## Fe3Ir2Pd (P4/mmm)
DFT-r2SCAN results
net spin moment: 0.0 Bohr magnetons per atom